Q: What does r²SCAN give for the (C_O + Kᵢ) complex in low quartz (silica) (most stable configuration of each charge state) (remark: the supercell may bias an open shell's anisotropy; depends on the cell's size; not checked against measurements)?
A: The lowest principal value of the defect elastic dipole, q = +1, Fermi energy at the valence-band maximum (expansion positive) is 5.4 eV, the elastic dipole P_mid (intermediate eigenvalue, positive for outward expansion of the crystal), charge +1, EF = VBM is 8.9 eV and the largest principal value of the elastic dipole tensor in charge state +1 with the Fermi level at the VBM (positive for lattice expansion) is 14.4 eV.

Q: What does r²SCAN+rVV10 give for Y,V-codoped polar orthorhombic HfO₂ (Pca2₁) with 9.38% Y and 9.38% V on the cation sites (0 GPa, Hf₂₆Y₃V₃O₆₄ quasirandom supercell, single configuration)?
A: The ECN of Y is 6.6, the average bond length of Y is 2.262 angstrom, the ECN of Hf is 6.3, the average bond length of Hf is 2.115 angstrom, the ECN of V is 4.7 and the average bond length of V is 1.834 angstrom.

Q: What does HSE give for the (Lu_Hf + Sn_Hf) complex in monoclinic hafnium oxide in P2₁/c, No. 14 (charge 0, spin 1/2, about C1 symmetry, nucleus: Hf with 7 O at 2.03 to 2.21 Å, 2.21 Å from the atom with the most spin)?
A: The site spin magnetisation (Voronoi-cell integration) is -0.006 electrons, the net p-electron spin within the atom's projector augmented-wave sphere is -0.001 electrons and the d-orbital spin population in the atom's PAW sphere is -0.005 electrons.

Task: estimate the HSE06 on r²SCAN geometries result for a Ga atom (bonded to 4 O; to 5 O without the defect; 2.29 Å from the defect) at an O vacancy (charge 0; the missing O was bonded to 1 In and 3 Ga; nearest metals Ga at 1.6 Å, Ga at 1.7 Å, Ga at 2.3 Å, In at 2.7 Å and Ga at 3.2 Å) in indium gallium oxide (amorphous, 1 In per 2 Ga) (remark: such values missed their lab check; a learned potential made the glass).
Answer: ⁷¹Ga NMR quadrupolar coupling parameter C_Q 32.3 MHz

Task: estimate the r²SCAN result for the (Ge_C + Cᵢ) complex in carbon in Fd3̄m, No. 227 (most stable configuration of each charge state).
Answer: lowest principal value of the defect elastic dipole, q = -1, Fermi energy at the valence-band maximum (expansion positive) 36.9 eV, elastic dipole P_mid (intermediate eigenvalue, positive for outward expansion of the crystal), charge -1, EF = VBM 48.3 eV and largest principal value of the elastic dipole tensor in charge state -1 with the Fermi level at the VBM (positive for lattice expansion) 97.3 eV

Q: What does r²SCAN give for zinc sulfide in P6₃mc, No. 186 (wurtzite-type, sheared along [11̄00] on (0001) with the remaining stresses relaxed to zero)?
A: The minimum acoustic wave modulus ρv_min² (28% shear strain) is 3.8 GPa.

Task: estimate the r²SCAN result for an O atom (bonded to 3 In and 1 Ga; 3.45 Å from the defect) at an O vacancy (charge 0; the missing O was bonded to 3 In and 2 Zn; nearest metals In at 1.5 Å, In at 2.3 Å, In at 2.4 Å, Zn at 2.4 Å and Zn at 2.5 Å) in a-In–Ga–Zn–O with cation ratio In:Ga:Zn = 4:1:1 (remark: such values missed their lab check; a learned potential made the glass).
Answer: ¹⁷O NMR quadrupolar coupling parameter C_Q -1.48 MHz and electric field gradient asymmetry parameter 0.79

Task: estimate the PBEsol ΔSCF on r²SCAN+rVV10 geometries result for an F atom (in F5W; bonded to W; F-W 1.89 Å) of the adsorbed product of the step O-H* + WF6 → O-WF5* + HF on hydroxylated bixbyite In₂O₃(111) surface with 3.4 bridging OH groups per nm² (areal coverage of 0.56 per square nanometer) (remark: its lab check passed, but had no case like this; the product may have lower forms; less sure, as electrons probably drifted into a level that the hole pulls down).
Answer: F 1s binding energy (referenced to the vacuum level of the adsorbate-free surface, calibrated to one measured line) 689.54 eV

Q: What does collision-limit rate theory on r²SCAN-D4//ωB97X-D3(BJ) give for the gas-phase ligand exchange MnCp2 + AlH3 → MnHCp + AlH2Cp (remark: not checked against measurements; no saddle was found, and the real rate may be far lower; a ground state's spin is unsure)?
A: The upper bound on log10(k∞/cm³ molecule⁻¹ s⁻¹) at 100 °C is -11.1, the upper bound on log10(k∞/cm³ molecule⁻¹ s⁻¹) at 200 °C is -10.4, the upper bound on log10(k∞/cm³ molecule⁻¹ s⁻¹) at 300 °C is -9.9 and the upper bound on log10(k∞/cm³ molecule⁻¹ s⁻¹) at 400 °C is -9.7.

Q: What does optB86b-vdW on r²SCAN geometries give for Y solute in dititanium nitride in P4₂/mnm, No. 136 (Δμi ≤ 0 and vacancy E_f ≥ 0 as the only bounds on the rich limits, no limits from other compounds) (remark: the same calculation in r2SCAN missed its lab check)?
A: The equilibrium Ea for Ti-vacancy-assisted diffusion from the ground-state site, Ti-rich is 5.91 eV and the N-rich equilibrium activation enthalpy of diffusion via V_Ti, with its most stable site as the zero of energy is 3.74 eV.

Q: What does r²SCAN molecular dynamics give for the recoil ejection of Cl from the surface of monolayer of MoS2, then modified (S replaced by Cl: 1.4 per nm²) (kick along the outward normal to the Cl atom, which has 3 Cl-Mo bonds to the surface and is outermost, 1.40 nm² cell at 0 K, one trajectory after a recoil of 3.066 eV) (remark: the fragment may still share charge with the slab where its flight was stopped)?
A: The normal component of the Cl kinetic energy after 14.46 fs is 2.47 eV, the normal component of the Cl kinetic energy after 27.32 fs is 1.95 eV, the normal component of the Cl kinetic energy after 44.92 fs is 1.44 eV, the normal component of the Cl kinetic energy after 65.51 fs is 1.02 eV, the normal component of the Cl kinetic energy after 85.65 fs is 0.75 eV and the normal component of the Cl kinetic energy after 115.37 fs is 0.59 eV.

Task: estimate the RPBE on r²SCAN+rVV10 geometries result for ferroelectric orthorhombic (Pca2_1) Hf₀.₅Zr₀.₅O₂(111) sandwiched between short-circuited Ir(111) electrodes (6 cation planes thick, ordered alloy, fcc Ir strained to fit the film, abrupt single-domain model, polarization counted from cubic fluorite, with 1/2 O removed and 1/2 N added for each outermost cation at its top interface, polarized away from the top interface) (remark: the same calculation in HSE06 missed its lab check).
Answer: electron barrier height for polarization directed away from the interface 1.77 eV, electron injection barrier at the electrode to which the polarization points 2.05 eV, p-type Schottky barrier with polarisation pointing away from the interface 2.37 eV and depth of the valence-band maximum below the electrode Fermi level (P toward the interface) 2.09 eV

Q: What does GGA-PBEsol give for TiAl in P4/mmm (L10 structure, in biaxial tension in (100), equal strains in the plane, free along its normal) (remark: not checked against measurements)?
A: The theoretical biaxial strength at the first true-stress peak is 9.02 GPa and the engineering strain at the ideal biaxial strength is 9.6 %.

Q: What does HSE06 on r²SCAN geometries give for an In atom (bonded to 5 O and 1 H; to 5 O without the defect; 2.00 Å from the defect) at an O vacancy holding one H (charge +1; as H on metal; the missing O was bonded to 1 In and 2 Ga; nearest metals Ga at 1.9 Å, In at 2.1 Å, Ga at 2.4 Å, Zn at 2.8 Å and In at 3.6 Å) in a-In–Ga–Zn–O with cation ratio In:Ga:Zn = 1:2:1 (remark: such values missed their lab check, which had only other elements; a learned potential made the glass)?
A: The ¹¹⁵In C_Q is -336 MHz.

Task: estimate the r²SCAN+rVV10 result for a V atom (in C6H14O3V; bonded to 3 O, and to O of the surface) of the adsorbed product of the step O-H* + VO(OiPr)3 → O-VO(OiPr)2* + iPrOH on α-Al₂O₃ (0001) (hydroxylated, bridging OH: 15.3 nm⁻²) (areal coverage of 0.73 per square nanometer) (remark: the product may have lower forms).
Answer: d_min(V–O) 1.60 angstrom, length of the longest vanadium–oxygen bond 1.79 angstrom, adsorbate–surface V–O bond length 1.74 angstrom and vertical position with respect to the top non-H surface atom prior to adsorption 1.8 angstrom

Task: estimate the r²SCAN+rVV10 with HSE06 band edges result for bromine substituting for arsenic in ordered AlSb0.5As0.5 in P-4m2 (ordered phase of the alloy, optimal growth conditions for incorporation, chemical potentials of -1.66 eV (Br) and -1.22 eV (As) relative to their elemental references) (remark: not checked against measurements).
Answer: formation energy (charge +2, Fermi level at VBM) 0.38 eV, formation energy (charge +1, Fermi level at VBM) 1.55 eV and defect formation energy E^f for a mid-gap Fermi level 1.71 eV

Task: estimate the r²SCAN+rVV10//rev-vdW-DF2 result for the reaction Rh(hfac)* → Rh* + hfac* on Rh(100) (hfac: hexafluoroacetylacetonate) (remark: this method puts whole depositions too far uphill; a bond is so stretched that an adsorbate may be little more than its pieces).
Answer: ΔrE for separately adsorbed species -0.02 eV

Q: What does GGA-PBEsol give for non-crystalline Co₆₅Ta₃₅ (rapid quench from the liquid, moments initialised ferromagnetically) (remark: from only two cells; a learned potential made the glass)?
A: The approximate Co contribution to the projected density of states at the Fermi level is 80 % and the approximate Ta contribution to the projected density of states at the Fermi level is 20 %.

Q: What does GGA-PBEsol give for an adsorbed Al monomer on compressively strained Pt(111) (1.5%, biaxial) (remark: the same calculation in r2SCAN+rVV10 missed its lab check on metal adatoms)?
A: The energy of adsorption from the free atom (negative for stable adsorption) is -5.115 eV.

Q: What does r²SCAN give for an In atom (bonded to 5 O; 3.59 Å from the defect) at an O vacancy (charge 0; the missing O was bonded to 1 Ga and 3 Zn; nearest metals Zn at 1.2 Å, Ga at 1.9 Å, Zn at 2.3 Å, Zn at 2.6 Å and Zn at 3.6 Å) in a-In–Ga–Zn–O with cation ratio In:Ga:Zn = 2:1:2 (remark: such values missed their lab check, which had only other elements; a learned potential made the glass)?
A: The ¹¹⁵In C_Q is 163 MHz and the electric field gradient asymmetry parameter is 0.52.

Task: estimate the r²SCAN result for an O atom (bonded to 2 Ga and 1 Zn at 1.85 to 2.00 Å) in a-In–Ga–Zn–O with cation ratio In:Ga:Zn = 1:1:2 (quenched sample no. 8, free of defects) (remark: such values missed their lab check; a learned potential made the glass).
Answer: ¹⁷O NMR quadrupolar coupling parameter C_Q 4.62 MHz and electric field gradient asymmetry parameter 0.05

Task: estimate the HSE result for the (Fe_Ga + Nᵢ) complex in gallium nitride (charge +1, spin 5/2, about C1 symmetry, nucleus: Fe with 5 N at 1.90 to 2.03 Å, part of the defect and with the most spin) (remark: transition-metal guests' couplings missed their lab check; a state with opposed spins is lower; not HSE06's ground state; the orbital term is left out, and may be large).
Answer: ⁵⁷Fe Fermi contact coupling -11.6 MHz and iron-57 axial hyperfine constant (A∥ − A_iso)/2 2.08 MHz

Q: What does transition-state theory with Eckart tunneling on ωB97M-V//ωB97X-D3(BJ) give for the gas-phase addition MoO2(acac)2 + SiH2Cl2 → MoO(SiH2ClO)(acac)2Cl (acac: acetylacetonate) (remark: not checked against measurements; part of the path wasn't followed, so the barrier may be higher; may be far slower at low pressure)?
A: The log₁₀ of the second-order rate constant (cm³ molecule⁻¹ s⁻¹) in the infinite-pressure limit at 100 °C is -23.4, the log₁₀ of the second-order rate constant (cm³ molecule⁻¹ s⁻¹) in the infinite-pressure limit at 200 °C is -21.9, the log₁₀ of the second-order rate constant (cm³ molecule⁻¹ s⁻¹) in the infinite-pressure limit at 300 °C is -20.9 and the log₁₀ of the second-order rate constant (cm³ molecule⁻¹ s⁻¹) in the infinite-pressure limit at 400 °C is -20.2.

Task: estimate the transition-state theory with Eckart tunneling on PBE0-D3(BJ)//ωB97X-D3(BJ) result for the gas-phase oxidative addition Ru(acac)2(CO) + N2H4 → Ru(acac)2(NH2)2(CO) (acac: acetylacetonate) (remark: the same calculation in ωB97M-V missed its lab check on rates; spin-contaminated; may be far slower at low pressure; the pair may be trapped as a complex).
Answer: log₁₀ of the second-order rate constant (cm³ molecule⁻¹ s⁻¹) in the infinite-pressure limit at 100 °C -30.6, log₁₀ of the second-order rate constant (cm³ molecule⁻¹ s⁻¹) in the infinite-pressure limit at 200 °C -27.1, log₁₀ of the second-order rate constant (cm³ molecule⁻¹ s⁻¹) in the infinite-pressure limit at 300 °C -24.8 and log₁₀ of the second-order rate constant (cm³ molecule⁻¹ s⁻¹) in the infinite-pressure limit at 400 °C -23.2

Task: estimate the ωB97M-V//r²SCAN+rVV10 result for the etch reaction 1/2 Ga2O3(s) + 3 HCl(g) + THF(g) → GaCl3(THF)(g) + 1.5 H2O(g) of bulk Ga₂O₃ crystal in C2/m (remark: only r2SCAN+rVV10 has a lab check's verdict).
Answer: net reaction energy per atom removed -1.23 eV

Task: estimate the r²SCAN+rVV10 result for a polar Pca2_1 ZrO₂(111) slab between the (0001) faces of two cobalt electrodes shorted together (6-cation-plane film, Co (hcp) strained to match, abrupt contacts, single-domain state, P vs. cubic fluorite) (remark: not checked against measurements; an electrode reconstructed).
Answer: out-of-plane electric field in the film (negative when opposite to the polarization) 0.4 MV/cm

Task: estimate the DD-RSH-CAM result for Cuᵢ in InAl₃P₄ in P4̄3m, No. 215 (alloy with an ordered atomic arrangement) (remark: a lower state may be missing; this method missed its lab check).
Answer: upper limit of the stable charge-state range 1 e and q_min (lowest stable charge state) 0.00 e

Task: estimate the r²SCAN+rVV10 result for polar Pca2₁ orthorhombic ZrO₂ (epitaxially strained to the (101) plane of the polar phase at +3% biaxial strain, in its own lowest-energy orientation).
Answer: crystal volume per cation-sublattice site 35.08 Å^3 and mean in-plane stress (tensile positive) 8.8 GPa

Q: What does r²SCAN+rVV10 give for one N atom on suspended single-layer hexagonal BN containing a one-ring (six-atom) vacancy with 6 edge atoms each passivated by a single H (at a site where it displaces an atom of the sheet) (remark: bonds of the sheet break open)?
A: The guest–midplane distance is 0.54 angstrom, the radial distance from the surface normal through the defect centre is 1.53 angstrom, the minimum guest-to-sheet nitrogen–hydrogen distance r_min is 1.02 angstrom and the minimum guest-to-sheet nitrogen–boron distance r_min is 1.46 angstrom.

Task: estimate the binary-encounter-Bethe (BEB) theory on Hartree-Fock orbitals with an ωB97M-V threshold result for gaseous AlMe(NEtMe) (name: (ethylmethylamido)(methyl)aluminium) (remark: this method missed its lab check).
Answer: maximum total electron ionization cross section σ_max 16.7 Å²

Q: What does HSE give for the (N_P + S_P) complex in gallium phosphide (charge 0, spin 1/2, about Cs symmetry, nucleus: N with 4 Ga at 2.03 to 2.05 Å, part of the defect, 2.05 Å from the atom with the most spin) (remark: this charge is never the stable one)?
A: The ¹⁴N HFC principal value Aii (lowest in magnitude) is 153 MHz, the intermediate-magnitude principal value of the ¹⁴N hyperfine tensor is 153 MHz, the ¹⁴N HFC tensor principal value of greatest magnitude is 158 MHz and the core-polarization correction to the ¹⁴N Fermi-contact hyperfine coupling is 2.18 MHz.

Task: estimate the r²SCAN+rVV10//rev-vdW-DF2 result for the transfer of one chlorine atom from AlCl₃* to the surface, leaving AlCl₂*, on Al/Sc-terminated Al₃Sc(111) at an initial coverage of 16.4 Al* per nm² (slab cell with a surface area of 1.16 nm²) (remark: the same calculation in rev-vdW-DF2 missed its lab check on clean surfaces' barriers; the surface itself rearranges; an adsorbed state may be short-lived; further bonds break past the saddle).
Answer: barrier height from the adsorbed reactant to the transition state 0.44 eV